- NbScBa2O6 (space group Amm2): DFT-LDA direction-averaged hole mass m_h (harmonic mean) 1.646 m0
- HgIrO4 (space group P2/m): r²SCAN density of electronic states g(E) within roughly 0.2 eV on either side of the Fermi level 0.634 states/eV per atom
- AgLiK2Br2Cl2 (space group Pmm2): GGA-PBEsol mean atomic volume 27.3 Å^3/atom
- C18H15IF3NO (space group P1): SevenNet-l3i5+D3(BJ) (machine-learned potential) mean atomic volume 10.5 Å^3/atom